Compound; Space group; Method; Frequency of the lowest Γ-point optical mode [cm⁻¹]; top of the phonon spectrum at Γ with the LO–TO correction applied [cm⁻¹]
Cs4BiBr3; C2/m, #12; r2SCAN+rVV10; 27; 128